compound  symmetry  system  theory  remark  result  measured
Ca₂Zn₂Te  R3̄m  no spin  r²SCAN  -  atomic volume 25.8 Å3/atom  -
Ag3V4O12  P2/c  -  r²SCAN  -  bulk elastic modulus 44 GPa  -
In₂SbTe₃  Immm  (105) surface plane  RPBE  -  workfunction 4.32 eV  -
BiTe  P-3m1  -  r²SCAN+D4  -  volumetric mass density 7.91 g/cm^3; decomposition energy (negative if stable) 3 meV atom⁻¹; DOS(EF) 0.02 per eV per atom  density = 8.23 g/cm³ (tsumoite, calculated from X-ray cell)
N3SO2F  Cc  As on S's site  the study of a defect in DD-RSH-CAM (with r²SCAN+rVV10's lattice and size correction)  -  EC − ED (DD-RSH-CAM) 7.07 eV; defect acceptor level above the VBM (DD-RSH-CAM) 4.42 eV; deepest defect level from the nearest band edge (DD-RSH-CAM) 4.42 eV  -
LiScCuAl  F-43m  -  r²SCAN  -  calculated bandgap 0.00 eV  -
LaTh₂As₃  C2/m  -  r²SCAN+rVV10  -  atomic volume 27.6 Å3/atom  -
zincblende aluminum phosphide  -  chromium substitutional on aluminum (Cr_Al)  the study of a defect (r²SCAN, against HSE06's band edges)  -  ΔEf of the defect at midgap under optimal growth conditions for its formation 1.63 eV  -
Nd₂W₃O₁₂ (neodymium tungstate)  Pbcn  -  r²SCAN  -  formation enthalpy -2.79 eV atom⁻¹  Nd2W3O12 (C2/c): formation enthalpy = -4580.6 kJ/mol
TiSeCl  P2₁/m  -  HSE06+D3  -  max. atomic moment 0.78 μB; net magnetization 0.00 T; energy gain of the FM state over the most stable alternative spin configuration -13 meV per magnetic atom  -
KBaBiWO₆  F4̄3m  (210) surface plane  r²SCAN  -  VBM depth below vacuum 4.53 eV  -
Ba3Sn2  P4/mbm  (100) surface  r²SCAN  -  surface energy 0.49 J/m²  -
Mn5Si3-type Zr₅Si₃  P6₃/mcm  (101̄2) surface plane  r²SCAN  -  workfunction 3.80 eV  -
TiWTc₂  Fm3̄m  -  MS2  -  volumetric mass density 12.03 g/cm^3; DOS(EF) 0.28 per eV per atom  -
EuTiAs₂  R3̄m  -  r²SCAN  -  formation enthalpy -1.24 eV atom⁻¹  -
TiV₂O₇  Pa3̄  -  r²SCAN  -  atomic volume 15.7 Å3/atom  -
Sc₈NiCu₂  C2/m  -  r²SCAN  the magnetic order is undecided  net magnetization 0.16 μB per atom  -
TlCu₄S₃  P4/mmm  (103) surface plane  r²SCAN  perhaps lowered by a distortion  surface energy 0.23 J/m²  -
LiMgIrAl  F4̄3m  -  r²SCAN  -  bulk elastic modulus 114 GPa  -
LaRh2Ge2  I4/mmm  (001) surface  RPA, on RPBE's structures  -  adsorption energy of CO in the random phase approximation -0.43 eV  -
BiP₅  P1̄  start: HSE06  G0W0@HSE06  -  min. Eg^dir (G0W0, HSE06 start) 0.35 eV; excess of the smallest direct quasiparticle bandgap over the fundamental one in one-shot GW from HSE06 0.00 eV  -
6H-perovskite Ba₃MgSb₂O₉  -  (101̄0) surface plane  r²SCAN+rVV10  -  surface energy 1.27 J/m²  -
Li₁₁Nb₁₂O₃₆  P1  -  r²SCAN  the magnetic order is undecided  max. atomic moment 0.75 μB; net magnetization 0.02 T; energy gain of the FM state over the most stable alternative spin configuration 0.0 meV per magnetic atom  -
NaAg₈Al₄  I4/mmm  (111) surface plane  r²SCAN  -  surface energy 0.99 J/m²  -